DFT results

* Li2O (space group P42/mnm), -1.2% biaxial strain in the (110) plane: DFT-PBEsol strain energy per atom 2.189 meV per atom, average in-plane stress (tensile positive) -2.557 GPa
* Na3TeF (space group Pm-3m), -1.6% biaxial strain in the (001) plane: r²SCAN+D3(BJ) strain energy per atom 2.963 meV per atom, average in-plane stress (tensile positive) -1.429 GPa
* Cs2Cd2SnTe4 (space group C2/m), -2% uniaxial strain along [100]: DFT-r2SCAN strain energy per atom 1.739 meV per atom, σ (uniaxial, tension positive) -0.722 GPa
* GaAl2NP2 (space group P3m1), +1% biaxial strain in the (0001) plane: DFT-HSE06 strain energy per atom 1.732 meV per atom, average in-plane stress (tensile positive) 1.918 GPa
* Pb4Cd2Se5Te (space group P-3m1), +1.5% (0001) biaxial strain, out-of-plane dimension fixed: r²SCAN+SOC strain energy per atom 4.597 meV per atom, average in-plane stress (tensile positive) 1.698 GPa
* GaAlS2Se (space group Cm), uniaxially strained by -1.2% along [010]: DFT-PBEsol strain energy per atom 1.018 meV per atom, σ (uniaxial, tension positive) -1.145 GPa
* Zn6S5Te (space group Cm), uniaxially strained by +1% along [010]: PET-OMat-S (machine-learned potential) strain energy per atom 0.550 meV per atom, σ (uniaxial, tension positive) 0.798 GPa
* BeCd2O3 (space group Imm2), -0.8% biaxial strain parallel to (001): DFT-PBEsol strain energy per atom 0.546 meV per atom, average in-plane stress (tensile positive) -0.903 GPa
* HfRhNiCu (space group Pmmm), +1.6% biaxial strain parallel to (001): WC (remark: doubtful) strain energy per atom 6.261 meV per atom
* PbGe8Si3 (space group P3m1), under +2.25% shear between [1-100] and [11-20]: SOGGA strain energy per atom 1.121 meV per atom, shearing stress 0.778 GPa
* Mg2SeTe (space group I-42d), -1.5% biaxial strain parallel to (100): DFT-r2SCAN strain energy per atom 1.889 meV per atom, average in-plane stress (tensile positive) -0.683 GPa
* LiAuH2 (space group R-3m), -3% strain along [11-20], no Poisson relaxation: PBEsol+D3 strain energy per atom 2.406 meV per atom, σ (uniaxial, tension positive) -2.861 GPa
* LaCuO2 (space group P63/mmc), +0.5% biaxial strain parallel to (0001): PBEsol+D3(BJ) strain energy per atom 0.400 meV per atom, average in-plane stress (tensile positive) 0.886 GPa
* CuZnAs (space group P63mc), +1.6% biaxial strain in the (11-20) plane: DFT-HSE06 strain energy per atom 3.195 meV per atom, average in-plane stress (tensile positive) 1.694 GPa
* Rb2CdF2I2 (space group I4/mmm), -1% biaxial strain parallel to (001): SevenNet-0+D3(BJ) (machine-learned potential) strain energy per atom 1.080 meV per atom, average in-plane stress (tensile positive) -0.621 GPa
* AgCd2AlTe4 (space group I-42m), +3% biaxial strain in the (001) plane, other dimensions held: r²SCAN+D3(BJ)-ATM strain energy per atom 16.33 meV per atom, average in-plane stress (tensile positive) 2.510 GPa